According to r²SCAN, Rb₂KTlI₄ (space group P2/m) (-2.4% uniaxial strain along [100]) has a maximum first-shell Tl–neighbour separation r_max of 3.563 Å and an average transverse strain of 0.884 %.

According to r2SCAN+SOC, Na₂LiTl₂Br₅ (space group C2/m) has a V/N of 29.8 Å³ per atom.

According to BEEF-vdW, WZrS₂Se₂ (space group P3m1) (-0.8% biaxial strain in the (0001) plane) has a density of states N(E) averaged over approximately E_F ± 0.2 eV of 0.253 states/eV per atom, an E(ε) − E(0) of 1.793 meV per atom and an average in-plane stress (tensile positive) of -1.514 GPa.

At the WC level, YZnNiSn₂ (space group I4̄m2) shows a calculated energy band gap of 0.00 eV.